Computed values

Task: estimate the PBEsol result for a substitutional ruthenium impurity at the cobalt site in Ti2CoGa (space group P4/mmm) (1 in 8) (remark: doubtful).
Answer: total spin moment ms of the cell 2.104 μB

Q: What does HSE06 give for Mg2MnI4Br2 (space group C2/m)?
A: The maximum local spin moment is 4.545 μB.

Q: What does LDA give for N substituting for O (next to 3 Cd and 1 Zn) in CdZnO2 (space group R3m) (1 in 16)?
A: The total spin moment ms of the cell is 1.031 μB and the maximum local spin moment is 0.685 μB.

Q: What does HSE06 give for the (100) surface of TaPt2Ni (space group Pmmn) (4.4 Å film)?
A: The work function φ is 5.13 eV.

Task: estimate the MS0 result for Nb substituting for Zr in ZrTa2AlC2 (space group P63/mmc) (1 in 8) (remark: doubtful: it includes the strain energy of another functional's geometry).
Answer: energy of substitution 0.73 eV

Q: What does MACE-MPA-0 (machine-learned potential) give for a neutral Mn-on-Ge antisite in Mn6Ge2P (space group P-62m) (27-atom cell, from the pure elements)?
A: The formation energy is 1.58 eV.

Task: estimate the PBEsol result for the (110) surface of ordered GaP0.5Sb0.5 (space group I-42d) (8.2 Å film).
Answer: E_surf 0.68 J/m2

Task: estimate the r2SCAN result for a neutral oxygen vacancy defect in LuCrO4 (space group I41/amd) (36-atom cell).
Answer: average outward relaxation of the first-neighbor shell around the defect 0.117 Å and maximum host-atom displacement 0.272 Å

Q: What does r2SCAN give for ordered Ca5N2Se1.5S0.5 (space group P1)?
A: The ΔHf is -1.51 eV atom⁻¹.

Task: estimate the PBEsol result for delafossite cuprous ferrite (space group R-3m) (remark: doubtful: it relaxed to a cell whose proportions differ from the given one's by over 8%).
Answer: D(E) averaged from about 0.4 eV below to about 0.4 eV above EF 0.622 states/eV per atom, spin polarization near the Fermi level -87.59 % and maximum local spin moment 0.995 μB
As measured, it has an ordered moment of 4.4 μB (delafosite, for Fe).

Task: estimate the r²SCAN+SOC result for Si substituting for B in SrInB2O6 (space group R-3) (1 in 8).
Answer: D(E) averaged from about 0.4 eV below to about 0.4 eV above EF 0.439 states/eV per atom

Q: What does optB88-vdW give for the (100) surface of ordered Sr0.8Ca0.2S (space group I4/mmm) (4.2 Å film)?
A: The VBM depth below vacuum is 4.90 eV.